Simulation summary

crystal & symmetry & case & theory & remark & energy of formation [eV/atom] \\
\hline
CaCuO2 & Cmmm & - & PBEsol & - & -1.77 \\
ordered Cs2AuAs0.5P0.5 & Amm2, #38 & - & PET-OMat-S+D3(BJ) (machine-learned potential) & - & -0.47 \\
RaGa2Br6 & R3, #146 & free-standing 2D crystal, 1 monolayer & r2SCAN+D3(BJ) & - & -1.52 \\
monoclinic BaBiO3 & C2/m, #12 & - & PBEsol & - & -1.89 \\
SrAuP & Cmc21, #36 & - & MS1 & doubtful: it includes the strain energy of another functional's geometry & -0.86 \\
Ti2W & P21/m, #11 & - & TM & doubtful: it includes the strain energy of another functional's geometry & 0.03 \\
Nb2WCrC2 & P4mm, #99 & - & BLYP & doubtful: it includes the strain energy of another functional's geometry & -0.42 \\
V3Mo & Cmcm, #63 & - & PET-OMAD-S (machine-learned potential) & - & -0.08 \\
MnRu5Al4 & P4/mmm, #123 & - & r²SCAN & doubtful: it includes the strain energy of another functional's geometry & -0.61 \\
V4GaGeC2 & P-6m2, #187 & - & r2SCAN+D3(BJ) & - & -0.60 \\
TaO2I & Cmcm, #63 & free-standing 2D crystal, 1 monolayer & SevenNet-0+D3(BJ) (machine-learned potential) & - & -2.22 \\
AsSeCl & P3m1 & - & rev-vdW-DF2 & - & -0.46 \\
InCrS3 & Cmc21, #36 & free-standing 2D crystal, 1 monolayer & HSE06 & doubtful: it includes the strain energy of another functional's geometry & -0.80 \\
Sr2Ca2MgIn3 & R3m, #160 & - & PBEsol & - & -0.39 \\
V8Pt & I4/mmm, #139 & - & PET-OMat-S (machine-learned potential) & - & -0.20 \\
Au2Cu2SnSb & I4mm, #107 & - & HSE06 & doubtful: it includes the strain energy of another functional's geometry & -0.07 \\